Simulation summary

PBEsol ΔSCF on r2SCAN+rVV10 geometries gives a surface Mo atom (bonded to H and 10 Mo, and to C of the adsorbate; level with the adsorbate-free surface's top heavy atom) beside intact adsorbed C2H4 on clean Mo(110) (coverage 0.89 per nm²) (remark: at best metastable, as a reacted form is lower) a Mo 3d5/2 binding energy (referenced to the Fermi level, calibrated to one measured line) of 227.71 eV and a binding energy offset of the molybdenum 3d5/2 photoemission peak from the substrate's own peak of -0.19 eV.